Computed values

When Hf on Ge's site next to Si on Ge's site in alpha-quartz GeO2 (space group P3121) (charge +1, spin 1/2, about C1 symmetry, nucleus: Ge with 4 O at 1.73 to 1.76 Å, 3.48 Å from the atom with the most spin) is calculated with DFT-HSE06 (remark: HSE06, which gave the structure, may spread the hole too far), the nuclear quadrupole coupling constant CQ of ⁷³Ge is -27.4 MHz, the ηQ is 0.22, the ∫(ρ↑ − ρ↓) dV over the atom's Voronoi cell is -0.002 electrons, the s-projected spin magnetization within the atom's PAW sphere is -0.001 electrons, the p-projected spin magnetization within the atom's PAW sphere is -0.002 electrons and the Nd↑ − Nd↓ in the atom's PAW sphere is 0.001 electrons.
We ran DFT-HSE06 on a Mg_Zr-Ge_Zr pair in baddeleyite (zirconium(IV) oxide) (charge -1, spin 1/2, about C1 symmetry, nucleus: Ge with 6 O at 1.85 to 2.04 Å, part of the defect, 1.85 Å from the atom with the most spin) (remark: this charge is never the stable one) and found that its nuclear quadrupole coupling constant CQ of ⁷³Ge is 9.28 MHz, its ηQ is 0.06, its ∫(ρ↑ − ρ↓) dV over the atom's Voronoi cell is -0.006 electrons, its s-projected spin magnetization within the atom's PAW sphere is -0.003 electrons and its p-projected spin magnetization within the atom's PAW sphere is -0.006 electrons.
We ran r2SCAN on HSE06 geometries on a V_O-Ge_Y pair in cubic yttrium sesquioxide (charge 0, spin 1/2, on the Y site with 6 O at a mean 2.28 Å, about C1 symmetry, nucleus: Ge with 2 O at 1.92 Å, part of the defect and with the most spin) (remark: this charge is never the stable one) and found that its nuclear quadrupole coupling constant CQ of ⁷³Ge is 31.4 MHz and its ∫(ρ↑ − ρ↓) dV over the atom's Voronoi cell is 0.383 electrons.
When a Ge_Al-Ca_Al pair in wurtzite aluminium nitride (charge +1, spin 1/2, about C1 symmetry, nucleus: Ge with 4 N at 1.81 to 1.88 Å, part of the defect, 5.25 Å from the atom with the most spin) is calculated with DD-PBE0 on HSE06 geometries, the nuclear quadrupole coupling constant CQ of ⁷³Ge is 19.1 MHz and the ∫(ρ↑ − ρ↓) dV over the atom's Voronoi cell is 0.000 electrons.
When F on O's site next to Ge on Al's site in α-Al2O3 (space group R-3c) (charge +1, spin 1/2, about C1 symmetry, nucleus: Ge with 5 O at 1.88 to 2.13 Å, part of the defect and with the most spin) is calculated with DFT-HSE06 (remark: this charge is never the stable one), the nuclear quadrupole coupling constant CQ of ⁷³Ge is 23.6 MHz, the ηQ is 0.77, the ∫(ρ↑ − ρ↓) dV over the atom's Voronoi cell is 0.445 electrons, the s-projected spin magnetization within the atom's PAW sphere is 0.338 electrons, the p-projected spin magnetization within the atom's PAW sphere is 0.096 electrons and the Nd↑ − Nd↓ in the atom's PAW sphere is 0.003 electrons.
We ran r2SCAN on HSE06 geometries on a Ge_Ga-Ca_Ga pair in hexagonal gallium mononitride (charge +1, spin 1/2, about C1 symmetry, nucleus: Ge with 4 N at 1.83 to 1.89 Å, part of the defect, 4.92 Å from the atom with the most spin) and found that its nuclear quadrupole coupling constant CQ of ⁷³Ge is 15.2 MHz and its ∫(ρ↑ − ρ↓) dV over the atom's Voronoi cell is 0.000 electrons.
When a N_O-Ge_Ga pair in β-gallium sesquioxide (charge +1, spin 1/2, on the Ga site with 4 O at a mean 1.84 Å and the O site with 3 Ga at a mean 1.87 Å, about C1 symmetry, nucleus: Ge with 3 O at 1.76 to 1.77 Å and 1 N at 1.83 Å, part of the defect, 1.83 Å from the atom with the most spin) is calculated with DFT-HSE06, the nuclear quadrupole coupling constant CQ of ⁷³Ge is -21.3 MHz, the ηQ is 0.29, the ∫(ρ↑ − ρ↓) dV over the atom's Voronoi cell is -0.001 electrons, the s-projected spin magnetization within the atom's PAW sphere is -0.006 electrons, the p-projected spin magnetization within the atom's PAW sphere is -0.011 electrons and the Nd↑ − Nd↓ in the atom's PAW sphere is 0.008 electrons.
When a Zr_Si-Ge_Si pair in low quartz (silicon(IV) oxide) (charge -1, spin 1/2, about C1 symmetry, nucleus: Ge with 4 O at 1.80 to 1.95 Å, part of the defect and with the most spin) is calculated with DFT-HSE06 (remark: a lower, rearranged state exists), the nuclear quadrupole coupling constant CQ of ⁷³Ge is 40.1 MHz, the ηQ is 0.54, the ∫(ρ↑ − ρ↓) dV over the atom's Voronoi cell is 0.536 electrons, the s-projected spin magnetization within the atom's PAW sphere is 0.218 electrons, the p-projected spin magnetization within the atom's PAW sphere is 0.141 electrons and the Nd↑ − Nd↓ in the atom's PAW sphere is 0.012 electrons.